We ran transition-state theory on ωB97M-V//r2SCAN+rVV10 on the reaction O-H* + Hf(NMe2)4 → O-Hf(NMe2)3* + HNMe2 (Hf(NMe2)4 = tetrakis(dimethylamido)hafnium) at a full inhibitor layer of butanethiol (bound by BuSH → C4H9S* + H*; 0.7 per nm²) on dried amorphous SiO2 surface exposing strained Si sites (free OH density 1.4 nm⁻²) (1.45 nm² periodic slab, gas held at 10 Pa) (remark: not checked against measurements; from a constrained structure, not a true saddle; one patch of a glass that a learned potential made; the slab has a lower form; with estimated vibrations) and found that its Arrhenius activation energy of the reaction from the adsorbed state (250 °C) is 1.23 eV, its log10 of the rate constant of the reaction from the adsorbed state in s⁻¹ (250 °C) is 1.2, its log10 of the reverse rate constant in s⁻¹ (250 °C) is 0.2 and its log10 of the reaction probability per collision (250 °C) is -2.8.